Computed values

| Crystal | Symmetry | Case | Method | Result |
|---|---|---|---|---|
| stranskiite (CuZn$_2$(AsO$_4$)$_2$) | - | - | r²SCAN+U | incompressibility 86 GPa |
| WAs2Te2 | R3m | - | r²SCAN+rVV10 | E$_{form}$ -0.05 eV per atom |
| Pt$_2$VO$_6$ (platinum vanadium oxide) | C2/m | - | r²SCAN+U | E$_{form}$ -1.29 eV per atom |
| beryllium sulphate | I-4 | - | DD-r²SCANH | DD-r²SCANH direct–fundamental gap difference E$_g$,dir − E$_g$ 0.31 eV |
| barium digermanide | P-3m1 | spin-orbit: if heavy | anisotropic Eliashberg theory in r²SCAN | superconducting transition temperature from anisotropic Eliashberg theory in r2SCAN, including any correction for spin-orbit coupling 0.0 K |
| TiTaPt$_4$Zn$_2$ intermetallic | P4/mmm | - | r2SCAN | modulus of rigidity 67 GPa; Young modulus 182 GPa |
| Pd5CuHg3 | I4mm | spin-orbit: if heavy | Ziman's formula (on r²SCAN's electron-phonon coupling, with PBEsol's spin-orbit correction) | phonon-limited TCR at 300 K (r2SCAN, including any SOC correction) 0.348 % per K |
| InMoO$_3$ (indium molybdenum oxide) | R-3 | - | HSE06 | max. atomic moment 1.66 μ_B; volume magnetization μ$_{0M}$ 0.00 T |